| Formula | Case | Functional | Remark | Result |
|---|---|---|---|---|
| Y-doped rocksalt Ga0.75Sc0.25N with 2.08% of the cation sites substituted | 0 GPa, Ga35Sc12YN48 quasirandom supercell, single configuration | r2SCAN+rVV10 | this method missed its lab check | energy relative to the wurtzite-type (B4) structure 455.2 meV per formula unit |
| gaseous SiH2F2⁺ | doublet, cation of: difluorosilane | ωB97X-D3(BJ) | - | Hirshfeld partial charge on silicon 0.85 e; least positive hydrogen partial atomic charge (Hirshfeld) 0.07 e; max. Hirshfeld charge on one H atom 0.26 e; Hirshfeld charge per F atom -0.08 e; Hirshfeld ρs(Si) 0.23; min. Hirshfeld spin on one H atom 0.07 |
| gaseous Nb(OEt)5 | name: pentaethoxoniobium | ωB97X-D3(BJ) | - | Hirshfeld partial charge on niobium 0.97 e; least positive Hirshfeld charge on one ethoxo ligand -0.20 e; most positive Hirshfeld charge on one ethoxo ligand -0.18 e |
| gas-phase dissociation WOCl4(SMe2)⁺ (in loosely held pieces) → WOCl4 + Me2S⁺ | - | ωB97M-V//ωB97X-D3(BJ) | not checked against measurements; DFT may falsely share the charge between the ion's pieces | ΔE of dissociation at 0 K 0.48 eV |
| amorphous 1:3:2 indium-gallium-zinc oxide | Ga atom (neighbours O at 1.88, 1.89 and 1.90 Å; H at 1.54 Å; nearest metal Ga at 3.01 Å; 1.54 Å from the defect) at an O vacancy holding two H (charge 0; as two H on metals; the missing O was bonded to 1 In, 1 Ga and 2 Zn; nearest metals Zn at 1.7 Å, Ga at 1.9 Å, Zn at 2.3 Å, In at 2.4 Å and Zn at 3.5 Å) | DFT-r2SCAN | not checked against measurements; a learned potential made the glass; with the core hole its sign may differ | ΔEB(Ga 1s, initial state) with respect to the pristine-film Ga average 0.73 eV; Ga 1s binding energy shift in the initial-state approximation, relative to the same atom without the defect 0.15 eV |
| the aqueous cleavage of the Si-N bond of Si(NH2)3-NH2 (a cluster model of silicon nitride) by H3PO4 with H3O⁺ | 3 further explicit waters, etchant at 1 mol/L, its parts already together, associative path | r2SCAN-D4/SMD//B3LYP-D4 | this method missed its lab check; the change with temperature is unreliable; probably overstates the barrier, as another protonated group would leave first; ωB97M-V's Si-N barriers are far below those from measured etch rates | per-bond log10 TST rate (rate in s⁻¹) for 1 M preassociated etchant at T = 80 °C 0.0; per-bond log10 TST rate (rate in s⁻¹) for 1 M preassociated etchant at T = 160 °C 2.5 |
| [Co(OH)3(H2O)3] = [Co(OH)4(H2O)2]⁻ + H⁺ in aqueous solution | - | LC-ωPBE-D3(BJ)/SMD//B3LYP-D4 with no outer waters and a literature proton hydration energy | the same calculation in ωB97M-V/SMD missed its lab check; the method's mean absolute error on like measurements is 4.1 log units | dissociation constant (pKa, 25 °C) 13.8 |
| the gas-phase reaction Sn(OMe)4 → SnH(OMe)3 + HCHO | - | PBE0-D3(BJ) | - | absolute wavenumber of the transition state's imaginary normal mode 620 cm-1; length of the C-H bond being cleaved at the first-order saddle point 1.532 Å; length of the Sn-O bond being cleaved at the first-order saddle point 2.331 Å; length of the incipient Sn-H bond at the first-order saddle point 1.846 Å |